We ran DFT-PBEsol on Zr4Ti2BSb2 in No. 38 and found that its density of electronic states g(E) within roughly 0.2 eV on either side of the Fermi level is 0.399 states/eV per atom.
When InAs in No. 194 is calculated with DFT-r2SCAN, the density of electronic states g(E) within roughly 0.2 eV on either side of the Fermi level is 0.355 states/eV per atom and the ⟨vF⟩ is 7.056 10⁵ m/s.
When Ru2CoAl3 in No. 65 is calculated with BEEF-vdW, the density of electronic states g(E) within roughly 0.2 eV on either side of the Fermi level is 0.748 states/eV per atom.
When Fe7Co2 in P-3m1 (+1% biaxial strain in the (0001) plane) is calculated with DFT-PBEsol, the density of electronic states g(E) within roughly 0.2 eV on either side of the Fermi level is 0.619 states/eV per atom, the electron spin polarization in an energy window around EF is 9.25 %, the largest atomic spin magnetic moment is 2.557 μB and the avg. in-plane stress (+ = tension) is 4.288 GPa.
When Ti2Cr in No. 139 (ε_biax = +3% in the (001) plane, all other strains zero) is calculated with TASK, the density of electronic states g(E) within roughly 0.2 eV on either side of the Fermi level is 1.494 states/eV per atom and the ⟨vF⟩ is 2.548 10⁵ m/s.
When Ni2Cu3 in No. 71 (biaxial ε∥ = +1%, (100) plane) is calculated with SCAN+rVV10, the density of electronic states g(E) within roughly 0.2 eV on either side of the Fermi level is 0.862 states/eV per atom and the largest atomic spin magnetic moment is 0.445 μB.
When Co7Al2 in P-3m1 is calculated with DFT-PBEsol, the density of electronic states g(E) within roughly 0.2 eV on either side of the Fermi level is 1.326 states/eV per atom, the electron spin polarization in an energy window around EF is -73.75 % and the largest atomic spin magnetic moment is 1.633 μB.
When BaMoSe3 in Pm-3m is calculated with rMS-RPBEl, the density of electronic states g(E) within roughly 0.2 eV on either side of the Fermi level is 0.702 states/eV per atom.
We ran rev-vdW-DF2 on SnHfWS6 in P3m1 and found that its density of electronic states g(E) within roughly 0.2 eV on either side of the Fermi level is 0.209 states/eV per atom.
We ran HSE12 on Hf5Co in No. 65 (in the Nb5Co lattice) and found that its density of electronic states g(E) within roughly 0.2 eV on either side of the Fermi level is 0.620 states/eV per atom.
We ran DFT-HSE06 on V3B2 in No. 127 (ε_biax = +1.6% in the (001) plane, all other strains zero) and found that its density of electronic states g(E) within roughly 0.2 eV on either side of the Fermi level is 0.244 states/eV per atom.
When SrTlB2O6 in No. 148 is calculated with DFT-r2SCAN, the density of electronic states g(E) within roughly 0.2 eV on either side of the Fermi level is 0.483 states/eV per atom.
We ran WC on MnCu2Ga in Fm-3m (started as I4/mmm) and found that its density of electronic states g(E) within roughly 0.2 eV on either side of the Fermi level is 0.337 states/eV per atom, its ⟨vF⟩ is 7.412 10⁵ m/s, its electron spin polarization in an energy window around EF is -0.07 % and its largest atomic spin magnetic moment is 3.438 μB.
When Pd5Ni2Sb in I4/mmm is calculated with vdW-DF-cx, the density of electronic states g(E) within roughly 0.2 eV on either side of the Fermi level is 1.128 states/eV per atom, the electron spin polarization in an energy window around EF is -66.89 % and the largest atomic spin magnetic moment is 0.547 μB.
When SnCdSeTe in No. 11 (in the SnGeSeTe lattice) is calculated with DFT (LDA), the density of electronic states g(E) within roughly 0.2 eV on either side of the Fermi level is 0.111 states/eV per atom.
We ran DFT-PBEsol on K2Pd in No. 191 and found that its density of electronic states g(E) within roughly 0.2 eV on either side of the Fermi level is 0.315 states/eV per atom, its ⟨vF⟩ is 6.998 10⁵ m/s, its GH is 3.79 GPa, its Hill-averaged Young's modulus is 10.61 GPa, its C11 is 27.85 GPa and its C12 is 23.76 GPa.
When Ag5Cu3 in No. 107 (-2% axial strain in the [100] direction) is calculated with DFT-r2SCAN, the density of electronic states g(E) within roughly 0.2 eV on either side of the Fermi level is 0.249 states/eV per atom, the total energy per atom referenced to zero strain is 1.316 meV/atom and the uniaxial stress (tension positive) is -1.407 GPa.
When W2Ru in No. 139 is calculated with r2SCAN+rVV10, the density of electronic states g(E) within roughly 0.2 eV on either side of the Fermi level is 1.024 states/eV per atom and the ⟨vF⟩ is 4.429 10⁵ m/s.
When Sc2FeIr2CoAl2 in No. 115 is calculated with DFT-HSE06, the density of electronic states g(E) within roughly 0.2 eV on either side of the Fermi level is 0.351 states/eV per atom, the electron spin polarization in an energy window around EF is -27.58 % and the largest atomic spin magnetic moment is 1.726 μB.
We ran DFT-PBEsol on NiSi2P3 in No. 44 (-1.5% axial strain in the [001] direction) and found that its density of electronic states g(E) within roughly 0.2 eV on either side of the Fermi level is 0.248 states/eV per atom, its total energy per atom referenced to zero strain is 1.417 meV/atom and its uniaxial stress (tension positive) is -1.639 GPa.
We ran DFT-HSE06 on La2Au6Tl in No. 164 and found that its density of electronic states g(E) within roughly 0.2 eV on either side of the Fermi level is 0.377 states/eV per atom, its GH is 17.86 GPa, its Hill-averaged Young's modulus is 50.06 GPa, its C11 is 99.75 GPa, its C12 is 67.06 GPa and its C13 is 79.62 GPa.
When TlInSe in No. 12 (ε_biax = +1.5% in the (001) plane, all other strains zero) is calculated with TM, the density of electronic states g(E) within roughly 0.2 eV on either side of the Fermi level is 0.182 states/eV per atom.
When Au2SnSb in No. 123 (+0.8% axial strain in the [110] direction) is calculated with revTPSS, the density of electronic states g(E) within roughly 0.2 eV on either side of the Fermi level is 0.443 states/eV per atom, the ⟨vF⟩ is 11.38 10⁵ m/s, the total energy per atom referenced to zero strain is 0.706 meV/atom and the uniaxial stress (tension positive) is 1.423 GPa.
When NbSn2S3Se3 in No. 146 (under 2 GPa) is calculated with DFT-r2SCAN (remark: doubtful: the average over energy may be far from the value at the Fermi level itself, and can even change the other way), the density of electronic states g(E) within roughly 0.2 eV on either side of the Fermi level is 0.224 states/eV per atom.